formula	symmetry	theory	remark	result
monoclinic TlBeGaBr4	P21/m	r²SCAN+rVV10	-	computed spin-orbit-corrected direct band-gap energy 3.15 eV
monoclinic K3CaV2O8	C2/m	hybrid DFT (HSE06)	-	computed E_g^dir 2.57 eV
Ca2Au7Ge2	C2/m	DFT (r2SCAN)	-	average Bader volume of Ca 13.7 Å³; average Bader volume of Au 23.4 Å³; average Bader volume of Ge 18.3 Å³
hexagonal Nb2Mn3Ru	P63/mmc	DFT (r2SCAN)	-	total magnetic moment per atom 0.00 μB per atom
orthorhombic SrCuVO4(OH)	P212121	hybrid DFT (HSE06)	-	computed electronic band gap 3.98 eV
orthorhombic Cd2URuO8	Cmmm	hybrid DFT (HSE06)	-	computed E_g^dir 1.14 eV; computed band-gap energy (incl. SOC) 0.99 eV; computed spin-orbit-corrected direct band-gap energy 1.15 eV
V3Cr2Ga3	Imm2	DFT (r2SCAN)	-	V 3d contribution to N(E_F) in states per eV per V atom 0.79; Cr 3d contribution to N(E_F) in states per eV per Cr atom 0.30; Ga 4s contribution to N(E_F) in states per eV per Ga atom 0.007; Ga 4p contribution to N(E_F) in states per eV per Ga atom 0.094
Ag6AuZn	Amm2	DFT (r2SCAN)	-	average Bader volume of Ag 16.9 Å³; average Bader volume of Au 20.1 Å³; average Bader volume of Zn 13.7 Å³
orthorhombic Ba2MnGaTe5	Cmc21	r²SCAN+rVV10	-	Ba 5d contribution to N(E_F) in states per eV per Ba atom 0.053; Mn 3d contribution to N(E_F) in states per eV per Mn atom 0.17; Ga 4s contribution to N(E_F) in states per eV per Ga atom 0.002; Ga 4p contribution to N(E_F) in states per eV per Ga atom 0.016; Te 5s contribution to N(E_F) in states per eV per Te atom 0.006; Te 5p contribution to N(E_F) in states per eV per Te atom 0.30
BaPO3F	P21/c	DFT (r2SCAN)	-	energy offset between the first and second valence bands 0.00 eV
rhombohedral Sr7YbIr2O12	R32	DFT (r2SCAN)	-	Yb 5d electron count per atom (filled states) 1.2; barycentre of the filled part of the Yb 5d band referenced to the Fermi energy -4.04 eV; Yb 4f electron count per atom (filled states) 13.2; barycentre of the filled part of the Yb 4f band referenced to the Fermi energy -1.35 eV; Ir 5d electron count per atom (filled states) 6.9; barycentre of the filled part of the Ir 5d band referenced to the Fermi energy -3.17 eV
monoclinic Ba2NdMoO6	C2/m	hybrid DFT (HSE06)	4f moments left out	magnitude of the largest Mo magnetic moment within atomic spheres 0.50 μB
orthorhombic Zr6PdC4	Cmcm	DFT (r2SCAN)	-	cell volume per atom 15.2 Å3/atom
monoclinic C10H8I2N2Pd	C2/c	r²SCAN+rVV10	-	electron effective mass m* 3.30 m₀
La2Ru12P7	P-6	DFT (r2SCAN)	-	cell volume per atom 14.6 Å3/atom
tetragonal La2AuAl7	P4mm	DFT (r2SCAN)	-	plasma frequency ω_p 2.58 eV; root-mean-square Fermi velocity 4.85 ×10⁵ m/s; ρ_0 × λ 38.5 ×10⁻¹⁶ Ω m²; lowest Drude plasma frequency 2.12 eV; Drude plasma energy (maximum over directions) 2.78 eV; product of bulk resistivity and mean free path (ρ_0λ) along the optimal axis 34.6 ×10⁻¹⁶ Ω m²
tetragonal CrMn2GeN	P-4m2	DFT (r2SCAN)	-	Mn quadrupolar coupling magnitude 60.7 MHz; highest-frequency Mn NQR line 17.9 MHz; Ge-site V_zz -0.47 ×10²¹ V/m²; EFG asymmetry parameter η at the Ge site 0.00; Ge quadrupolar coupling magnitude 2.22 MHz; highest-frequency Ge NQR line 0.370 MHz
orthorhombic Y3Zn2Ga9	Immm	DFT (r2SCAN)	-	width of the hyperbolic region 0.00 eV; interband ε_2 averaged over 800–2500 nm 54
rhombohedral Tl3TaSe3S	R3m	r²SCAN+rVV10	-	effective hole mass parallel to the ab plane 1.2 m₀; effective hole mass along the crystallographic c axis 0.42 m₀
monoclinic Mg2Cu4Au3	C2/m	DFT (r2SCAN)	-	⟨q_Bader⟩(Mg) 1.62 e; ⟨q_Bader⟩(Cu) -0.09 e; ⟨q_Bader⟩(Au) -0.95 e
triclinic C12H11N3O3	P-1	r²SCAN+rVV10	-	C 2p electron count per atom (filled states) 2.7; occupied C 2p band center relative to the valence band maximum -4.61 eV; H 1s electron count per atom (filled states) 0.7; occupied H 1s band center relative to the valence band maximum -5.10 eV; O 2p electron count per atom (filled states) 4.5; occupied O 2p band center relative to the valence band maximum -3.11 eV
tetragonal EuAu2Ge2	I4/mmm	r²SCAN+U	-	average spin moment per Eu atom including induced moments 7.05 μB
ZnCo2SbO6	P1	r²SCAN+U	-	Zn-site V_zz 3.91 ×10²¹ V/m²; EFG asymmetry parameter η at the Zn site 0.06; Zn quadrupolar coupling magnitude 11.5 MHz; highest-frequency Zn NQR line 3.45 MHz; Sb-site V_zz 5.49 ×10²¹ V/m²; EFG asymmetry parameter η at the Sb site 0.32
hexagonal Hf2PdAl3	P63/mmc	DFT (r2SCAN)	-	D(E_F) 0.59 per eV per atom